Simulation summary

| formula | case | theory | remark | molecular adsorption energy (negative if bound) [eV] |
|---|---|---|---|---|
| amorphous SiO2 with 4.1 OH/nm² | HfI4 adsorbed on a full inhibitor layer of bis(dimethylamino)dimethylsilane (bound by SiMe2(NMe2)2 + H* → SiC4H12N* + C2H7N; 2.1 per nm²), 1.45 nm² cell | HSE06-D3(BJ)//r²SCAN+rVV10 | not checked against measurements; one patch of a glass that a learned potential made; the slab has a lower form | -0.94 |